Calculated properties

When chalcopyrite ZnGeAs2 (I-42d) is calculated with PET-OMAD-S+D3(BJ) (machine-learned potential), the bulk modulus B_0 is 70 GPa.
We ran DFT-PBE on orthorhombic CoMgZn₃O₅ (Imm2) and found that its average distance from Mg to its 6 nearest neighbors is 2.130 Å.
We ran MACE-MPA-0 (machine-learned potential) on Ga4P2NAs (Ima2) and found that its atomic volume is 19.0 Å3/atom.
When neutral germanium on the silicon site (next to 1 C) in monoclinic Si₃CGe₂ (Cm) (30-site supercell, all Δμ = 0 relative to the elemental phases) is calculated with revPBE (remark: doubtful: it includes the strain energy of another functional's geometry), the E_f is 0.51 eV.
When the (112̄0) surface plane of trigonal TaWC (P3m1) (film thickness 6.1 Å) is calculated with DFT-PBEsol, the WF is 4.07 eV.
When neutral interstitial vanadium in hexagonal NbVMo₂S₈ (P6̄m2) (supercell of 36 atoms) is calculated with hybrid DFT (HSE06), the net magnetic moment of the simulation cell (spin only) is 5.226 μB and the maximum local spin moment is 2.020 μB.
When indium at the germanium position (next to 4 Ge) in tetragonal SiGe₅C₂ (P4̄2m) (1/20 substitution) is calculated with GFN1-xTB (tight binding), the electronic DOS in a window of about ±0.4 eV centered on the Fermi energy is 0.198 states/eV per atom.
We ran revPBE on the (0 0 1) surface plane of rock-salt GeC (Fm3̄m) (film thickness 4.3 Å) and found that its WF is 4.45 eV.
When trigonal Nb₆CN₂ (P312) is calculated with optB88-vdW, the atomic volume is 13.8 Å3/atom.
When zinc-blende SiGe is calculated with HSE06@PBE, the calculated E_g (direct) is 2.046 eV.
We ran DFT-PBEsol on the (1 0 0) surface plane of tetragonal CoPdGe (P4/nmm) (film thickness 3.6 Å) and found that its calculated band gap is 0.00 eV.
We ran PBE+D3(BJ) on the neutral tin vacancy (site 1 of 4) in monoclinic Sn₄SSe₇ (Pm) (supercell of 24 atoms) and found that its calculated energy separation between the highest filled and lowest empty states is 0.175 eV.
When carbon at the nitrogen position (site 5 of 8) in monoclinic GeSi₅N₈ (Pm) (12.5% C substitution) is calculated with mBJ, the net magnetic moment of the simulation cell (spin only) is 1 μB and the maximum local spin moment is 0.403 μB.
We ran MACE-MPA-0 (machine-learned potential) on Tl substituting for Si (site 2 of 2) in NiSi3P4 (Fmm2) (under +0.75% of biaxial strain in the (110) plane, 1 in 12) and found that its substitution energy E_sub is 1.40 eV.
When neutral arsenic on the phosphorus site in orthorhombic Al₄PAs₃ (Pmm2) (supercell of 32 atoms) is calculated with DFT (r2SCAN), the average displacement of first-nearest-neighbor atoms away from the defect site is 0.061 Å and the largest atomic shift in the host crystal is 0.061 Å.
When the neutral tellurium vacancy in paratellurite (TeO₂) (supercell of 24 atoms) is calculated with DFT-PBE, the largest atomic shift in the host crystal is 1.128 Å.
When Ga2AlAs3 (Cm) is calculated with DFT-PBEsol, the lattice constant a is 6.966 Å, the lattice parameter b is 12.07 Å, the unit-cell edge length c is 6.966 Å, the crystallographic density D_x is 4.706 g/cm^3, the average nearest-neighbor distance is 2.461 Å and the cell angle beta (conventional cell) is 109.5 deg.
We ran PET-OMat-S+D3(BJ) (machine-learned potential) on trigonal Mg₂SnZn₃S₃Se₃ (P31m) and found that its atomic volume is 23.8 Å3/atom.
We ran MEAM (force field) on the (1 1 0) surface plane of tetragonal Pd₂Ni₃ (I4/mmm) (film thickness 5.7 Å) and found that its γ_surf is 1.78 J m-2.
We ran DFT-PBEsol on tetragonal CoNiIn₂ (P4/mmm) and found that its atomic volume is 14.8 Å3/atom.
We ran DFT-PBE on HfSnTe4 (I-4) (under -1.2% of biaxial strain in the (001) plane) and found that its lattice constant a is 6.406 Å and its unit-cell edge length c is 11.81 Å.
When a (10-10) film of ZnTe (about 11 Å thick, with S for the outermost Te) is calculated with DFT-PBE, the CBM depth below vacuum is 3.95 eV.
We ran DFT-PBEsol on yttrium at the strontium position in orthorhombic SrCaSn (Pnma) (25% Y substitution) and found that its lattice constant a is 8.000 Å, its lattice parameter b is 5.055 Å, its unit-cell edge length c is 9.610 Å, its avg. dopant–NN distance (11 neighbors) is 3.612 Å and its ΔV/V (per-atom volumes) is -4.182 %.
We ran RPBE on rhombohedral Mg₃ZnSn₂Si₂O₁₂ (R3) (remark: doubtful) and found that its harmonic average of the effective mass of holes over crystal directions is 3.550 m_e.